Calculated properties

r²SCAN gives Dy3CoGaSe7 (space group P63) a mean Bader charge (Dy) of 1.91 e, a mean Bader charge (Co) of 0.82 e, a mean Bader charge (Ga) of 1.09 e and a mean Bader charge (Se) of -1.09 e. r2SCAN+rVV10 gives HgZn2Te3 (space group Cc) a rms displacement along one axis at 0 K (Hg) of 0.045 Å, a rms displacement along one axis at 0 K (Zn) of 0.051 Å and a rms displacement along one axis at 0 K (Te) of 0.040 Å. r²SCAN gives Ir-193 Moessbauer spectrometry of Y2RhIrZn (space group Imm2) a quadrupole splitting (Ir) of -5.72 mm/s, a field gradient Vzz (Ir) of -33.7 ×10²¹ V/m² and a field gradient's asymmetry (Ir) of 0.80. r2SCAN+rVV10 predicts that Ba2PtSi (space group R3m) has a field gradient Vzz (Pt) of 33.4 ×10²¹ V/m² and a field gradient's asymmetry (Pt) of 0.00.